Computed values

compound  space group  method  result
Cs6Lu8O12(O2)3  P-1  r2SCAN  static ε_r 10
Ba2BiHgO6  R-3  r2SCAN  calculated bandgap 0.0 eV